Simulation summary

BaGa (R3̄m), -1.5% strain applied along the [112̄0] axis | r2SCAN meta-GGA | c 27.60 Å | mass density 4.409 g/cm³ | mean distance to the closest neighbouring atom 3.013 Å | shortest Ba nearest-neighbour distance 3.482 Å | longest center-to-vertex distance in the Ba coordination polyhedron 3.521 Å | average lateral strain 0.215 %
1T-ZrTe2 (P-3m1), +3% uniaxial strain along [11-20] | DFT-LDA | lowest optical phonon frequency at Γ (imaginary shown as negative) 103.6 cm⁻¹
Ga₂Sb₂TeS₃Se₂ (P1) | MGGAC | calculated E_g 2.0 eV
ScCu₄Al (F4̄3m) | SCAN+rVV10 | density of electronic states g(E) within roughly 0.2 eV on either side of the Fermi level 0.159 states/eV per atom
CdHgZn₆Te₈ (P3m1) | DFT (PBEsol) | formation energy from the elements -0.3 eV/atom
CaCdZnO₃ (P2₁/m) | HSE06 hybrid DFT | formation energy from the elements -1.8 eV/atom
NaAuBaSe₂ (P2/c) | r2SCAN meta-GGA | m_h* (harmonic average over directions) 0.723 m_0
SnGe4Si (Imm2), at 3 GPa | HSE06 hybrid DFT | unit-cell parameter a 4.035 Å | length of lattice vector b 4.046 Å | c 17.16 Å | mass density 5.184 g/cm³ | mean distance to the closest neighbouring atom 2.448 Å | shortest Sn nearest-neighbour distance 2.537 Å